PBE+U run on RbMn₃As₅O₁₉ (Cm) finished: formation energy = -1.69 eV per atom
LDA run on cubic SrRuO₃ (remark: doubtful: it includes the strain energy of another functional's geometry) finished: formation energy = -2.18 eV per atom
r2SCAN+D3(BJ)-ATM run on Zr₃C₂N (P6₃22) (remark: doubtful: it includes the strain energy of another functional's geometry) finished: formation energy = -1.22 eV per atom
PBEsol run on cubic perovskite YAlO₃ finished: formation energy = -3.31 eV per atom; vs measured: YAlO3 (perovskite, Pnma): formation enthalpy -1813.4 kJ/mol (298 K)
PBE run on ZrFe₆Si₆ (P6/mmm) (remark: not the ground state) finished: formation energy = -0.49 eV per atom
r2SCAN run on KScZr₂O₆ (Amm2) (remark: doubtful: it includes the strain energy of another functional's geometry) finished: formation energy = -3.35 eV per atom
rev-vdW-DF2 run on BiGaSb2Te6 (R3m) finished: formation energy = -0.15 eV per atom
RPBE run on FeCo₂PtNi₄ (P4̄m2) finished: formation energy = -0.06 eV per atom
r2SCAN run on HfVO₄ (P4̄m2) (remark: doubtful: it includes the strain energy of another functional's geometry) finished: formation energy = -2.99 eV per atom
PBEsol run on MgCdZn₂O₄ (P3m1) finished: formation energy = -1.62 eV per atom
PBE run on WTaSi₄ (Cmmm) finished: formation energy = -0.37 eV per atom
r2SCAN+rVV10 run on Al₆P₃AsSb₂ (Pm) (remark: doubtful: it includes the strain energy of another functional's geometry) finished: formation energy = -0.48 eV per atom